Simulation summary

LDA on r²SCAN geometries run on molybdenum disilicide (No. 139), shear displacement by [100] across the (011) plane, glide-plane interlayer distance 1.00 Å, stretched 3% perpendicular to the slip plane, enthalpy at that constant normal stress (remark: not checked against measurements) finished: γ_usf with in-plane atomic positions held fixed and relaxation along the plane normal = 1604 mJ/m²
LAK on r²SCAN geometries run on amorphous InGaZnO4 (cooled at 3 K/ps), In atom (bonded to 6 O at 2.07 to 2.30 Å), defect-free, quenched sample 7 (remark: such values missed their lab check, which had only other elements; a learned potential made the glass) finished: indium-115 quadrupolar coupling C_Q = -152 MHz
rev-vdW-DF2 run on reaction Ru(cymene)(tmm)* → Ru(cyclo[C(CH(CH3)2)CHCHC(CH2)CHCH])(tmm)* + H* on Ru(0001), cymene: p-cymene, tmm: trimethylenemethane finished: length of the breaking C-H bond in the transition state = 1.42 angstrom, magnitude of the TS imaginary frequency with the slab atoms held fixed = 811 1/cm, net Bader charge on the adsorbate in the activated complex = -0.16 e, ΔZPE‡ (forward) = -0.12 eV
ωB97M-V//r²SCAN+rVV10 run on AlN(0001), with NH2 on three in four of the top Al atoms and NH3 on the rest, reaction NH2* + aniline → NHPh* + NH3, 1.00 nm² cell (remark: r2SCAN+rVV10 missed its lab check on barriers; a higher saddle may lie on the way; the polar slab has an unscreened field; the saddle may be that of another motion) finished: ΔE‡ (from the adsorbed state) = 1.87 eV, ΔETS (vs. separated reactants) = 1.14 eV
DD-r²SCAN run on zincblende SiGe, P-on-Ge substitution complexed with a P-on-Si substitution (P_Ge–P_Si), alloy with ordered site occupancies, energetically preferred defect structure taken separately for each charge (remark: not checked against measurements) finished: relaxation volume (charge state +1, electron reservoir at the VBM) = -2.7 Å3, Ω_rel for q = +1 with EF at the conduction-band minimum = -5.4 Å3, slope of defect formation energy vs. (001) biaxial tensile strain, charge state +1, Fermi level at VBM = 19 meV/%, dE_f/dε for uniaxial stress ∥ [110] (ε > 0 in tension, q = +1, EF = E_VBM, min. over orientations) = -29 meV/%, formation energy change per unit tensile strain under [110] uniaxial stress, highest value over orientations, q = +1, EF at the valence band maximum = 47 meV/%
RPBE//rev-vdW-DF2 run on adlayer of cod on Al-terminated θ-CuAl2(001), 1.83 nm² cell, cod: 1,5-cyclooctadiene (remark: not checked against measurements; the surface itself rearranges; a forced packing, past saturation) finished: average chemisorption or physisorption energy per adsorbate at 3.8 per nm², negative if bound = 1.16 eV
PBEsol on HSE06 geometries run on α-quartz SiO2 (P3221), interstitial N, charge -2, spin 1/2, about C1 symmetry, nucleus: Si with 4 O at 1.68 to 1.76 Å and 1 N at 1.73 Å, 1.73 Å from the atom with the most spin (remark: this charge is never the stable one) finished: ∫(ρ↑ − ρ↓) dV over the atom's Voronoi cell = 0.002 electrons
HSE06 on r²SCAN geometries run on amorphous Ga-Zn oxide (Ga:Zn = 1:5), Zn atom (neighbours O at 1.89, 1.91, 1.99 and 2.05 Å; nearest metal Zn at 2.85 Å; 6.27 Å from the defect) at an O vacancy holding one H (charge 0; as H on metal; the missing O was bonded to 1 Ga and 3 Zn; nearest metals Ga at 1.7 Å, Zn at 2.2 Å, Zn at 2.3 Å, Zn at 2.7 Å and Zn at 3.3 Å) (remark: a learned potential made the glass; it may ionize in a larger cell; this form is never the stable one in HSE06) finished: local s spin magnetization inside the PAW sphere = 0.003 electrons, p spin population ρp inside the atom's PAW sphere = 0.003 electrons, d-projected spin population within the atomic PAW sphere = 0.001 electrons